At the r2SCAN meta-GGA level, a (100) slab of iron diboride (FeB2) (Pnma) (terminated by 2 B over Fe) shows an isotropic part of the surface stress tensor (positive for tension) of 0.2 N/m.
According to r2SCAN with HSE06 band edges, antisite Se on the Zn sublattice (SeZn) in ordered ZnSe0.5S0.5 (P-4m2) has an unpaired-spin count for q = +2 of 0.00, an unpaired-spin count for q = +1 of 1, an unpaired-spin count for q = 0 of 0.00, an unpaired-spin count for q = -1 of 1 and an unpaired-spin count for q = -2 of 0.00.
According to r2SCAN+rVV10, CaPdCl6 (P-31c) has an enthalpy of formation of -1.41 eV/atom.
According to r2SCAN with HSE06 band edges, a native Th interstitial (Th_{i}) in thorium oxyselenide (ThOSe) (P4/nmm) (remark: further charges may be stable) has an unpaired-spin count for q = +4 of 0.00 and an unpaired-spin count for q = +3 of 1.
According to r2SCAN with HSE06 band edges, N replacing Te (NTe) in SrCuTeF (P4/nmm) has an unpaired-spin count for q = 0 of 1 and an unpaired-spin count for q = -1 of 0.00.
According to r2SCAN meta-GGA, FePd7 (101) (I4/mmm) (terminated by half a layer of Fe over Pd) has a Fe surface-atom displacement along the outward normal, referenced to the slab center of -0.31 angstrom.
According to r2SCAN with HSE06 band edges, La replacing Ca (LaCa) in SrCa(CO3)2 (Pmc2_1) (in the growth limit that most favours this defect) (remark: further charges may be stable) has a formation energy for E_F in the middle of the band gap of 0.67 eV.
According to r2SCAN with HSE06 band edges, Mg replacing Al (MgAl) in Al2Ge2O7 (C2/c) has an E_ZPL (electron capture, initial charge 0) of 4.26 eV, a structural relaxation energy after a defect of charge 0 captures an electron of 1.17 eV, a mean phonon energy ħω for electron capture at q = 0 of 71 meV, a lower bound on the HR factor for electron capture at charge 0 of 16.5, a classical NMP barrier (e⁻ capture, initial charge state 0) of 2.05 eV and a PL band maximum ħω_max for radiative capture of a CBM electron in charge state 0 of 3.09 eV.
According to r2SCAN+U, LaCrTeO6 (0001) (P-31c) (terminated by half a layer of La over 3 O) has a La surface-atom displacement along the outward normal, referenced to the slab center of -0.58 angstrom.
At the r2SCAN meta-GGA level, the (001) surface of MoP4 (C2/c) (ending in 2 P over Mo) shows a surface energy of 1.07 J/m2.
At the r2SCAN meta-GGA level, ordered In0.25Ga0.75N (Cm) shows a ΔE_hull of 55 meV atom⁻¹, a cohesion energy of 4.22 eV/atom and a calculated density of 6.37 g/cm3.
According to r2SCAN with HSE06 band edges, Tm replacing Bi (TmBi) in SrBiO2Br (Cmcm) (remark: 4f levels left out) has a (0/+1) defect level above the top of the valence band of 0.48 eV and a (0/+1) defect level below the bottom of the conduction band of 3.78 eV.
According to r2SCAN+rVV10, MnSn5Se6 (131) (C2/m) (terminated by Se over MnSn5Se4) has a surface energy of 0.33 J/m2.
At the HSE06 hybrid DFT level, C18H32MnN2O8P2 (001) (P-1) (terminated by H (out of HPO) over N (out of H2N), C, H (out of C3H3), C, CH, C, C and 2 H, from the bulk band edges) shows an EA of 3.20 eV.
At the r2SCAN with HSE06 band edges level, a vacancy on the Ag sublattice (VAg) in silver permanganate (AgMnO4) (P2_1/c) shows a (-1/0) defect level above the top of the valence band of 0.18 eV and a (-1/0) defect level below the bottom of the conduction band of 1.26 eV.
According to r2SCAN+rVV10, YPSe3S (011) (P-1) (terminated by Se over S) has a Se surface-atom displacement along the outward normal, referenced to the slab center of -0.51 angstrom.